Sc8ZrN6 [R-3] was studied in r²SCAN, where its nearest neighbours (Sc–N) equals 2.17 Å and its nearest neighbours (Zr–N) equals 2.30 Å. Within r²SCAN, Mg2Au4AlSn [R-3m] is found to have a nearest neighbours (Au–Al) of 2.66 Å, a nearest neighbours (Mg–Au) of 2.72 Å and a nearest neighbours (Au–Sn) of 2.95 Å. monoclinic Sr2Ti6O11N2 [No. 8] was studied in r²SCAN, where its nearest neighbours (Ti–O) equals 1.77 Å, its nearest neighbours (Ti–N) equals 1.81 Å and its nearest neighbours (Sr–O) equals 2.61 Å. Within r2SCAN+rVV10, monoclinic HfGe2F8 [No. 12] is found to have a nearest neighbours (Ge–F) of 1.83 Å and a nearest neighbours (Hf–F) of 2.00 Å. Within r2SCAN+rVV10, monoclinic SrMgI4 [No. 10] is found to have a nearest neighbours (Mg–I) of 2.97 Å and a nearest neighbours (Sr–I) of 3.24 Å. Within r²SCAN, monoclinic Zr2CoSi2 [No. 12] is found to have a nearest neighbours (Co–Si) of 2.26 Å and a nearest neighbours (Zr–Si) of 2.70 Å. monoclinic LaScPd3 [No. 14] was studied in r²SCAN, where its nearest neighbours (Sc–Pd) equals 2.66 Å, its nearest neighbours (Pd–Pd) equals 2.76 Å and its nearest neighbours (La–Pd) equals 2.92 Å. Within r²SCAN, Nd2Ni2Cd [P4/mbm] is found to have a nearest neighbours (Ni–Ni) of 2.42 Å, a nearest neighbours (Nd–Ni) of 2.90 Å and a nearest neighbours (Ni–Cd) of 3.01 Å. Zr3Ru3Ge2B [P-62m] was studied in r²SCAN, where its nearest neighbours (Ru–B) equals 2.34 Å, its nearest neighbours (Zr–B) equals 2.62 Å and its nearest neighbours (Ru–Ge) equals 2.67 Å. tetragonal YPdZnGe2 [No. 119] was studied in r²SCAN, where its nearest neighbours (Ge–Ge) equals 2.43 Å, its nearest neighbours (Pd–Ge) equals 2.52 Å, its nearest neighbours (Zn–Ge) equals 2.52 Å and its nearest neighbours (Y–Ge) equals 3.14 Å. tetragonal LaScTaIr2 [No. 119] was studied in r²SCAN, where its nearest neighbours (Sc–Ir) equals 2.62 Å, its nearest neighbours (Ta–Ir) equals 2.62 Å and its nearest neighbours (La–Ir) equals 3.41 Å. orthorhombic RbZnSbTe3 [No. 63] was studied in r2SCAN+rVV10, where its nearest neighbours (Zn–Te) equals 2.64 Å, its nearest neighbours (Sb–Te) equals 3.03 Å and its nearest neighbours (Rb–Te) equals 3.68 Å. Within r²SCAN, monoclinic potassium neodymium tetraphosphate [No. 4] is found to have a nearest neighbours (P–O) of 1.49 Å, a nearest neighbours (Nd–O) of 2.38 Å and a nearest neighbours (K–O) of 2.79 Å. SrCl2F2 [C2/m] was studied in r²SCAN, where its nearest neighbours (Cl–Cl) equals 2.02 Å and its nearest neighbours (Sr–F) equals 2.45 Å. monoclinic La2NpPuN6 [No. 14] was studied in r²SCAN, where its nearest neighbours (Pu–N) equals 1.93 Å, its nearest neighbours (Np–N) equals 2.05 Å and its nearest neighbours (La–N) equals 2.46 Å. Within r2SCAN+U, tetragonal RaMn2Am2O7 [No. 139] is found to have a nearest neighbours (Mn–O) of 1.98 Å, a nearest neighbours (Am–O) of 2.29 Å and a nearest neighbours (Ra–O) of 2.79 Å.